First-principles data

indium zinc oxide (amorphous, 1 In per 2 Zn), O atom (of those within 4 Å) whose 1s level changes most at an O vacancy holding one H (charge -1; with two electrons trapped on metals) | LAK ΔSCF on r2SCAN geometries (remark: not checked against measurements; a learned potential made the glass; most sites may ionize in a larger cell; most sites are probably less stable than at charge +1) | 1σ width of the O 1s core-level shift (CLS) distribution for 4 sites: 0.64 eV